- TaCo6Si6 (P6/mmm): GGA-PBEsol compression modulus 236 GPa
- TiCu2 (P63/mmc): PET-OMat-S (machine-learned potential) compression modulus 123 GPa
- Cd₃Zn₂Se₃S₂ (#8): Stillinger-Weber (force field) compression modulus 65 GPa
- HfZrTi₂As₂ (#63): r²SCAN compression modulus 148 GPa
- YScPd₂ (#71): PET-OMAD-S (machine-learned potential) compression modulus 100 GPa
- NaLi₃Be₄Sb₄ (#107): GGA-PBEsol compression modulus 42 GPa
- V₂W₄CN₅ (#156): GGA-PBEsol compression modulus 384 GPa
- Sc2BiO2 (I4/mmm): GGA-PBEsol compression modulus 84 GPa
- NH4At (P-43m): GGA-PBEsol compression modulus 17 GPa
- Ba2PtAs2 (C2/m): GGA-PBEsol compression modulus 52 GPa
- La5NS4 (I4/mmm): GGA-PBEsol compression modulus 91 GPa
- Mg₇HgS₂Te₆ (#6): PET-OMat-S (machine-learned potential) compression modulus 37 GPa
- BaMg₅Ga₂ (#71): GGA-PBEsol compression modulus 39 GPa
- ZrTaSe2Te2 (P-3m1): HSE06+D3(BJ) compression modulus 48 GPa
- melilite-type Sr₂CuSi₂O₇: r²SCAN compression modulus 97 GPa
- Ti₂RuPtBi₂ (#122): MACE-MPA-0 (machine-learned potential) compression modulus 118 GPa